| crystal | symmetry | case | functional | remark | result |
|---|---|---|---|---|---|
| α-quartz silicon dioxide | P3₂21, No. 154 | Sn at the Si position paired with Al at the Si position, charge +1, spin 1, about C1 symmetry, nucleus: O with 1 Si at 1.60 Å and 1 Al at 1.67 Å, 2.74 Å from the atom with the most spin | r2SCAN on HSE06 geometries | HSE06, which gave the structure, may spread the hole too far; in a test radical the isotropic part was over 25% off the all-electron value | a_iso(¹⁷O) -6.98 MHz; ¹⁷O anisotropic HFCC A_aniso (A∥ = A_iso + 2A_aniso) -7.81 MHz |
| antimony tritelluride | - | recoiling Sb atom, tetradymite structure, PKA bonded to 6 Te, 140-atom supercell at 0 K, r2SCAN+rVV10 lattice, recoil along [-0.38 -0.62 1 0.15], 31° from the nearest bond direction, impact parameter 1.5 Å with the Te atom 2.6 Å ahead, single trajectory at 7.57 eV recoil energy | HSE06 on r2SCAN geometries | not checked against measurements | total formation energy of the relaxed residual defects 0.97 eV |
| dissociation of adsorbed AlH(CH₃)₂ into adsorbed Al(CH₃)₂ and H on Al/Ir-terminated IrAl(110) with 9.8 preadsorbed F atoms per nm² | - | surface cell area 1.02 nm² | RPBE//rev-vdW-DF2 | the surface itself rearranges; the layer rearranges into a higher form than its reference, and a lower one may exist; an adsorbed state may be short-lived; it may split as it lands; the layer has a lower arrangement that the search missed; the saddle has no imaginary mode on a rigid slab; the search may have missed a lower arrangement of the layer; may include a further rebuilding of the surface | energy barrier for the surface reaction from the adsorbed initial state 0.32 eV |
| 4H-silicon carbide | P6₃mc, No. 186 | missing C atom paired with vanadium at the Si position, C at the h site, Si at the k site, total moment 1 μB for q = +2 and 2 μB for q = +1, metastable geometry for q = +1 | r²SCAN | such values missed their lab check | lattice relaxation energy in charge state +2, starting from the relaxed structure of charge state +1 0.33 eV; S (q = +2, from the q = +1 geometry) 6.3; effective phonon energy at charge +2, +2/+1 configuration coordinate 43 meV; lattice relaxation energy in charge state +1, starting from the relaxed structure of charge state +2 0.35 eV; S (q = +1, from the q = +2 geometry) 6.8; effective phonon energy at charge +1, +2/+1 configuration coordinate 44 meV |
| amorphous indium gallium zinc oxide with an atomic ratio of In:Ga:Zn = 1:3:2 | - | Zn atom (bonded to 4 O; 2.75 Å from the defect) at interstitial H (charge -1; as a hydroxyl; nearest metals Ga at 2.4 Å, Ga at 2.7 Å, Ga at 2.7 Å, Zn at 2.7 Å and Zn at 2.7 Å) | HSE06 on r2SCAN geometries | such values missed their lab check; a learned potential made the glass; metals trap two of the electrons, and in HSE06 such forms are almost never as stable as charge +1; includes a lasting rearrangement of the glass | C_Q(⁶⁷Zn) 15.5 MHz |
| CH3CH2OH adsorbed on Rh(111) precovered with 1.9 acac per nm² | - | 1.57 nm² cell, acac: acetylacetonate | RPBE//rev-vdW-DF2 | the same calculation in rev-vdW-DF2 missed its lab check on clean surfaces | adsorbate binding energy (negative = attractive) 0.15 eV |
| GeSe with an amorphous structure | - | reaction Ge-Ge + CH3OH → Ge-OCH3 + H-Ge of one molecule with one Ge-Ge bond, for a typical Ge–Ge bond of 2.72 Å, with 2 Se and 1 Ge neighbors on the attacked atom and 2 Se and 2 Ge on the leaving atom, whose other bonds make angles of 114°, 115° and 127° with this bond | rev-vdW-DF2 on r2SCAN+rVV10 geometries | barely checked against measurements; a learned potential made the glass; probably about 0.2 eV too low, to judge by coupled cluster on molecules | barrier height from the molecule's lowest-energy configuration adjacent to the bond 1.33 eV |
| amorphous InGaZnO₄ cooled from the melt at 3 K/ps | - | O atom (bonded to 1 In, 1 Ga and 2 Zn; 2.80 Å from the defect) at an O vacancy with one H 2.2 Å away (charge -1; as H on metal; the missing O was bonded to 1 In, 1 Ga and 2 Zn; the metals nearest to the vacant site are Ga at 1.7 Å, Zn at 1.8 Å, Zn at 2.3 Å, In at 2.4 Å and Zn at 2.9 Å) | HSE06 on r2SCAN geometries | such values missed their lab check; a learned potential made the glass; metals trap two of the electrons, and in HSE06 such forms are almost never as stable as charge +1 | ¹⁷O quadrupole coupling constant (C_Q) 2.28 MHz |
| gas-phase dissociation Co(MeCp)H → CoH + MeCp | - | - | CCSD(T)//ωB97X-D3(BJ) | not checked against measurements; spin-contaminated | BDE at 0 K 3.62 eV |
| Cl-terminated Ge(001)-(2×1) except at the reaction site | - | reaction BCl3(g) → BCl2* + Cl* (dissociative adsorption) at the two atoms of one dimer (bare Ge and bare Ge), 2.56 nm² surface cell | transition-state theory on HSE06-D3(BJ)//r2SCAN+rVV10 | r2SCAN+rVV10 missed its lab check on barriers; a barrierless path may exist | log10 of the reaction rate per free site in s⁻¹ from the gas at 1 Torr and 500 °C 4.3; log10 of the rate constant in s⁻¹ from the adsorbed state at 300 °C 10.9; log10 of the rate constant in s⁻¹ from the adsorbed state at 400 °C 11.0; log10 of the rate constant in s⁻¹ from the adsorbed state at 500 °C 11.1 |
| Cl-doped rutile GeO₂ (P42/mnm) with 2.08% of the O sites substituted (1.5×10²¹ cm⁻³) | - | periodic neutral impurities, r2SCAN lattice of the undoped host, spin-orbit coupling neglected | HSE06 on r2SCAN geometries | this method missed its lab check | calculated bandgap shift of the undoped host with the same number of added electrons and a uniform compensating background -0.132 eV; increase in the absorption threshold energy on adding the same number of electrons to the undoped host in jellium 1.462 eV; Drude effective mass of the pure host with as many conduction electrons on a homogeneous positive background 0.455 m_0; unscreened plasma energy E_p of the undoped host with an equal conduction-electron density on a uniform positive background 2.13 eV |
| bare Ir(111) | - | C atom (in a molecule with no bond to the surface; bonded to H, N and 2 C; one of 2 alike) of intact adsorbed SiH3(NiPr2), coverage 0.98 per nm² | r2SCAN ΔSCF on r2SCAN+rVV10 geometries | not checked against measurements; at best metastable, as a reacted form is lower | core-level C 1s binding-energy shift (relative to C bonded to H, N and 2 C in gaseous SiH3(NiPr2), after adding the adsorbate-free surface's work function) -1.18 eV; initial-state part of the C 1s shift (relative to C bonded to H, N and 2 C in gaseous SiH3(NiPr2), after adding the adsorbate-free surface's work function) 0.79 eV; final-state (screening) part of the C 1s shift (relative to C bonded to H, N and 2 C in gaseous SiH3(NiPr2), after adding the adsorbate-free surface's work function) -1.97 eV |